Computed values

B–H bond cleavage in adsorbed BH on Ir(211), leaving B* and H* by RPBE//rev-vdW-DF2 (remark: the saddle is mainly another motion than the bond's breaking) → activation barrier relative to the adsorbed reactant 0.27 eV
reaction HMe-amd* → Me-amd* + H* on Al/Co-terminated CoAl(110), HMe-amd: N,N'-dimethylacetamidine, Me-amd: N,N'-dimethylacetamidinate by rev-vdW-DF2 (remark: this method missed its lab check) → activation barrier relative to the adsorbed reactant 0.72 eV, transition-state energy referenced to the vapor-phase reactant -1.14 eV
CH4* → CH3* + H* on the Si-terminated C54-TiSi2(111) surface by r2SCAN+rVV10//rev-vdW-DF2 (remark: the same calculation in rev-vdW-DF2 missed its lab check) → activation barrier relative to the adsorbed reactant 1.44 eV, transition-state energy referenced to the vapor-phase reactant 1.31 eV
decomposition of surface-bound CH3OH to surface-bound CH2OH and hydrogen adatom on W(110) by rev-vdW-DF2 (remark: this method missed its lab check) → activation barrier relative to the adsorbed reactant 0.72 eV, transition-state energy referenced to the vapor-phase reactant -0.18 eV
decomposition of surface-bound MoO(C6H6) to surface-bound Mo(C6H6) and oxygen adatom on Mo(111) by optB88-vdW//rev-vdW-DF2 (remark: the same calculation in rev-vdW-DF2 missed its lab check) → activation barrier relative to the adsorbed reactant 0.71 eV
the reaction Mo((CH3)3CN)2(NH)* → Mo((CH3)3CN)2N* + H* on Mo/N-terminated β-Mo2N(001) by r2SCAN+rVV10//rev-vdW-DF2 (remark: the same calculation in rev-vdW-DF2 missed its lab check; the program warned about an electronic state) → activation barrier relative to the adsorbed reactant 1.22 eV
the reaction CH3N(CH)CH2* → CH3NCH* + CH2* on Cu(111) by rev-vdW-DF2 (remark: this method missed its lab check) → activation barrier relative to the adsorbed reactant 1.35 eV
reaction Al(Me-amd)(CH3)* → Al(Me-amd)* + CH3* on Al-terminated RuAl(100), Me-amd: N,N'-dimethylacetamidinate by r2SCAN+rVV10//rev-vdW-DF2 (remark: the same calculation in rev-vdW-DF2 missed its lab check) → activation barrier relative to the adsorbed reactant 1.07 eV